- monoclinic Nb2NiS6 (C2/m), 2D slab, 1L: r2SCAN+rVV10 density of states within about 0.2 eV of the Fermi energy 0.163 states/eV per atom
- tetragonal ZnRuZr2 (110) (P4/mmm), t_film = 9.2 Å: r2SCAN+D3(BJ)-ATM density of states within about 0.2 eV of the Fermi energy 0.575 states/eV per atom